Simulation summary

tetragonal Ta$_{4}$MoWCo$_{2}$ (space group P4/nmm, #129), (2,2) superlattice; PET-OMat-S (machine-learned potential); compression modulus: 203 GPa